Simulation summary

V-Ni-Ir compound VNiIr<sub>2</sub> [No. 166] | DFT (r2SCAN) | average spin moment per Ni atom including induced moments 0.22 Bohr magnetons
TlNpSbO6 [Imma] | hybrid DFT (HSE06) | theoretical direct band gap 3.03 eV
NbV2Al [Fm-3m] | DFT (r2SCAN) | mean Bader atomic volume of niobium 18.7 Å³ | mean Bader atomic volume of vanadium 14.0 Å³ | mean Bader atomic volume of aluminum 15.3 Å³
Sr-Ag-Zn compound Sr<sub>3</sub>Ag<sub>2</sub>Zn<sub>9</sub> [No. 71] | DFT (r2SCAN) | imaginary part of the interband dielectric function at 0.5 eV 100 | imaginary part of the interband dielectric function at 0.75 eV 63 | imaginary part of the interband dielectric function at 1 eV 43 | imaginary part of the interband dielectric function at 1.25 eV 36 | imaginary part of the interband dielectric function at 1.5 eV 29 | imaginary part of the interband dielectric function at 2 eV 13
Ni2Au2Zn3 [C2/m] | DFT (r2SCAN) | mean Bader atomic volume of nickel 12.0 Å³ | mean Bader atomic volume of gold 19.0 Å³ | mean Bader atomic volume of zinc 11.4 Å³
Pd-Ag-Tl compound Pd<sub>2</sub>AgTl [No. 123] | DFT (r2SCAN) | real part of the dielectric function at 633 nm -7.7 | imaginary part of the dielectric function at 633 nm 20
Y3Ir2Ga [P4/mmm] | DFT (r2SCAN) (remark: metallic, and in good metals electrons carry most of the heat) | K/μ 3.55 | compressional wave velocity 3.90 km s⁻¹ | shear wave velocity 1.76 km s⁻¹ | Debye-averaged speed of sound 1.99 km s⁻¹ | Debye temperature T<sub>D</sub> 215 K | lower limit of lattice thermal conductivity 0.54 W m⁻¹ K⁻¹
Hf6AlSn2 [P-62m] | DFT (r2SCAN) | imaginary part of the interband dielectric function at 0.5 eV 37 | imaginary part of the interband dielectric function at 0.75 eV 28 | imaginary part of the interband dielectric function at 1 eV 20 | imaginary part of the interband dielectric function at 1.25 eV 24 | imaginary part of the interband dielectric function at 1.5 eV 26 | imaginary part of the interband dielectric function at 2 eV 24
Sr2MnAlS5 [P1] | DFT (r2SCAN) | modulus of rigidity 27.4 GPa | tensile modulus 69.1 GPa | transverse contraction ratio 0.26 | mass density 3.44 g/cm3 | inverse volume compressibility 48.1 GPa | universal elastic anisotropy index 0.52
Ni-Pd-Pt-Cu compound NiPdPtCu [No. 119] | DFT (r2SCAN) | maximum ρλ over the transport axes 12.7 ×10⁻¹⁶ Ω m² | spin polarization P of the electric current 58 %
MgZnTe2 [Cm] | r2SCAN+rVV10 | elastic modulus c<sub>46</sub> -1.0 GPa
Hf5Sn3 [P63/mcm] | DFT (r2SCAN) | DOS at E<sub>F</sub> with SOC 0.48 per eV per atom